* Sr3CoMnO6 [R-3c]: PBE+U a 9.618 Å, c-axis lattice parameter 10.87 Å
* Hg4Sn2S5Te [P3m1, #156], at a pressure of 2 GPa: LDA calculated energy gap 0.00 eV
* Ni3Pb2S2 [R-3m, #166], (0001) in-plane biaxial strain of +1.5%: r2SCAN ε⊥ (normal to the (0001) plane) -1.137 %
* Cd4SSe2Te [Cm, #8]: PET-OMAD-S (machine-learned potential) lowest zone-center optical phonon frequency (negative if imaginary) 27.94 cm-1
* C40 vanadium disilicide [P6_222, #180]: optB86b-vdW density of electronic states g(E) within roughly 0.2 eV on either side of the Fermi level 0.581 states/eV per atom
* Hf5CN4 [I4/m, #87]: PET-OMat-S (machine-learned potential) shear modulus (VRH average) 150.1 GPa, Young's modulus E in the Hill approximation 375.5 GPa, c11 483.6 GPa, c12 145.3 GPa, c13 118.0 GPa, c33 529.5 GPa
* CdCl2, sheet: PBE0@PBE E_vac − E_CBM 3.13 eV
* PdNiV [P4/nmm, #129]: PBEsol volume 13.3 Å³ per atom